Computed values

With DFT-r2SCAN, we obtain for Hf3Fe6H8 (space group I4_1/a, No. 88) an average volume per atom of 9.2 Å³/atom.

Calculations on Zr2PON (space group P6_3mc, No. 186) with r²SCAN+rVV10 yield an average volume per atom of 14.4 Å³/atom.

Calculations on Ti2V11Al3 (space group Pm-3m, No. 221) with DFT-r2SCAN yield an average volume per atom of 14.7 Å³/atom.

With DFT-r2SCAN, we obtain for ScMoCrMn3 (space group P6_3mc, No. 186) an average volume per atom of 15.0 Å³/atom.

Calculations on ErMo3 (space group P4/nmm, No. 129) with DFT-r2SCAN yield an average volume per atom of 18.7 Å³/atom.

With r²SCAN+rVV10, we obtain for LaCr3As3 (space group Pnma) an average volume per atom of 19.5 Å³/atom.

With DFT-r2SCAN, we obtain for Ba2SrAl2N4 (space group P2_1/c, No. 14) an average volume per atom of 17.1 Å³/atom.

With DFT-r2SCAN, we obtain for TiNb3Be2B6 (space group P6/mmm, No. 191) an average volume per atom of 9.4 Å³/atom.